Crystal, Symmetry, System, Functional, Remark, Formation enthalpy [eV]
HfTi₄Se₈Te₂, P3̄m1, "neutral hydrogen interstitial defect, 45-atom host supercell, chemical potentials taken from the elemental phases", rev-vdW-DF2, doubtful: it includes the strain energy of another functional's geometry, 0.38